Computed values

BaSnS2, film with its surfaces parallel to the (010) planes, film thickness ~12 Å by HSE06@PBE => E_vac − E_CBM 1.68 eV
ScInN2, film with its surfaces parallel to the (010) planes, t ≈ 9 Å, outermost Sc atoms replaced with Ga by DFT (PBEsol) => E_vac − E_CBM 4.43 eV
Ga2AlN3 (P3m1), (11-20) face, 4.7 Å thick by DFT (PBEsol) => E_vac − E_CBM 4.12 eV
orthorhombic caesium lead bromide, (010) face, 4.5 Å thick by HSE06@PBE => E_vac − E_CBM 2.26 eV
Hg5S4Se (I-4m2), (100) face, 6.3 Å thick by WC => E_vac − E_CBM 4.36 eV
ZrSn3S8 (C2/m), sheet, 2 layers by r²SCAN+D3(BJ) => E_vac − E_CBM 5.81 eV
CrAlO2Cl2 (Pmm2), 2D sheet, layer count 2 by r2SCAN meta-GGA (remark: doubtful) => E_vac − E_CBM 4.93 eV
ilmenite-type cadmium metastannate, (11-20) face, 8.2 Å thick by r2SCAN meta-GGA => E_vac − E_CBM 5.43 eV